First-principles data

Formula & Symmetry & Case & Method & Remark & Result \\
\hline
Y36VW5O72 & #2 & - & r2SCAN meta-GGA & - & E_f -3.60 eV/atom \\
La12Sn5S28 & #1 & (010)-oriented surface & r2SCAN+rVV10 & may be polar & surface energy σ 0.80 J m-2 \\
Li7Ag24 & Amm2 & no spin & r2SCAN meta-GGA & - & ρ_calc 8.30 g cm⁻³; E_coh 2.66 eV/atom; electronic DOS g(EF) 0.278 per eV per atom \\
Lu24YCu23O72 & P-1 & - & r2SCAN+U & - & E_f -2.30 eV/atom \\
Sc4HfN5 & #71 & (105)-oriented surface & DFT-LDA & - & surface energy σ 1.62 J m-2 \\
Ba2ErBiO6 & #12 & Zr incorporated on the Bi sublattice & the study of a defect (r2SCAN, against HSE06's band edges, with one trapped carrier's self-interaction removed) & - & defect formation enthalpy at mid-gap EF under the growth conditions most favourable to the defect 0.11 eV \\
CrMn6SnN2 & #123 & - & r2SCAN meta-GGA & - & modulus of rigidity 65 GPa; Young's modulus (Y) 163 GPa \\
FeSi31B16P16 & #5 & - & r2SCAN meta-GGA & - & K0 126 GPa \\